DFT results

[r2SCAN meta-GGA] CrP (space group P-6m2): Im ε_inter at ħω = 3 eV = 14, Im ε_inter at ħω = 5 eV = 17
[r2SCAN meta-GGA] GaAg6Mg (space group P4/mmm, #123): Im ε_inter at ħω = 3 eV = 6.2, Im ε_inter at ħω = 5 eV = 3.4
[r2SCAN+rVV10] LaAs (space group Pm-3m, #221): Im ε_inter at ħω = 0.5 eV = 16, Im ε_inter at ħω = 0.75 eV = 17, Im ε_inter at ħω = 1 eV = 12, Im ε_inter at ħω = 1.25 eV = 9.3, Im ε_inter at ħω = 1.5 eV = 6.2, Im ε_inter at ħω = 2 eV = 4.1
[r2SCAN meta-GGA] Ga2Ca4Ge5 (space group P2/m, #10): Im ε_inter at ħω = 3 eV = 11, Im ε_inter at ħω = 5 eV = 7.3
[r2SCAN meta-GGA] Ga4Pt2RhSr (space group R-3m, #166): Im ε_inter at ħω = 3 eV = 7.2, Im ε_inter at ħω = 5 eV = 6.7
[r2SCAN meta-GGA] Mg3Au4Al2 (space group C2/m): Im ε_inter at ħω = 3 eV = 7.7, Im ε_inter at ħω = 5 eV = 2.9
[r2SCAN meta-GGA] Ga3IrBa4 (space group Pmm2, #25): Im ε_inter at ħω = 0.5 eV = 41, Im ε_inter at ħω = 0.75 eV = 25, Im ε_inter at ħω = 1 eV = 20, Im ε_inter at ħω = 1.25 eV = 19, Im ε_inter at ħω = 1.5 eV = 15, Im ε_inter at ħω = 2 eV = 14
[r2SCAN meta-GGA] Pd3NiP2 (space group Ibam, #72): Im ε_inter at ħω = 3 eV = 12, Im ε_inter at ħω = 5 eV = 7.6
[r2SCAN meta-GGA] ScMoAl (space group Amm2): Im ε_inter at ħω = 3 eV = 14, Im ε_inter at ħω = 5 eV = 7.5
[r2SCAN meta-GGA] Sn4Ca3 (space group Immm, #71): Im ε_inter at ħω = 3 eV = 17, Im ε_inter at ħω = 5 eV = 5.6
[r2SCAN meta-GGA] Au4MgCa (space group C2/m, #12): Im ε_inter at ħω = 3 eV = 5.3, Im ε_inter at ħω = 5 eV = 5.3
[r2SCAN meta-GGA] In4PdLa (space group Cmcm, #63): Im ε_inter at ħω = 0.5 eV = 88, Im ε_inter at ħω = 0.75 eV = 53, Im ε_inter at ħω = 1 eV = 41, Im ε_inter at ħω = 1.25 eV = 38, Im ε_inter at ħω = 1.5 eV = 36, Im ε_inter at ħω = 2 eV = 21
[r2SCAN+rVV10] La5Te5S (space group C2/m, #12): Im ε_inter at ħω = 0.5 eV = 11, Im ε_inter at ħω = 0.75 eV = 14, Im ε_inter at ħω = 1 eV = 6.8, Im ε_inter at ħω = 1.25 eV = 3.0, Im ε_inter at ħω = 1.5 eV = 1.8, Im ε_inter at ħω = 2 eV = 2.4
[r2SCAN meta-GGA] Sr2Ni6B (space group Fm-3m): Im ε_inter at ħω = 3 eV = 13, Im ε_inter at ħω = 5 eV = 5.6
[r2SCAN meta-GGA] RhNi2Ti (space group P4/mmm, #123): Im ε_inter at ħω = 0.5 eV = 19, Im ε_inter at ħω = 0.75 eV = 24, Im ε_inter at ħω = 1 eV = 28, Im ε_inter at ħω = 1.25 eV = 33, Im ε_inter at ħω = 1.5 eV = 34, Im ε_inter at ħω = 2 eV = 56
[r2SCAN meta-GGA] Pt6Mg5Sb (space group Immm, #71): Im ε_inter at ħω = 3 eV = 13, Im ε_inter at ħω = 5 eV = 6.1
[r2SCAN meta-GGA] Fe6NbGe6 (space group P6/mmm, #191): Im ε_inter at ħω = 3 eV = 18, Im ε_inter at ħω = 5 eV = 13
[r2SCAN meta-GGA] Nb6BiSb (space group Pm-3): Im ε_inter at ħω = 3 eV = 22, Im ε_inter at ħω = 5 eV = 9.1
[r2SCAN meta-GGA] AgBiO5As (space group C2/c, #15): Im ε_inter at ħω = 3 eV = 1.1, Im ε_inter at ħω = 5 eV = 2.3
[r2SCAN meta-GGA] YSrSi3 (space group Cmcm, #63): Im ε_inter at ħω = 3 eV = 12, Im ε_inter at ħω = 5 eV = 9.2
[r2SCAN meta-GGA] Ru5VNb4 (space group P4/mmm, #123): Im ε_inter at ħω = 3 eV = 31, Im ε_inter at ħω = 5 eV = 16
[r2SCAN meta-GGA] CuRu2Y3 (space group P4/mmm, #123): Im ε_inter at ħω = 3 eV = 9.0, Im ε_inter at ħω = 5 eV = 9.7
[r2SCAN meta-GGA] Ga3ZnLa (space group I4mm, #107): Im ε_inter at ħω = 3 eV = 20, Im ε_inter at ħω = 5 eV = 6.6
[r2SCAN meta-GGA] Hf4C2N (space group C2/m, #12): Im ε_inter at ħω = 0.5 eV = 31, Im ε_inter at ħω = 0.75 eV = 28, Im ε_inter at ħω = 1 eV = 21, Im ε_inter at ħω = 1.25 eV = 19, Im ε_inter at ħω = 1.5 eV = 17, Im ε_inter at ħω = 2 eV = 11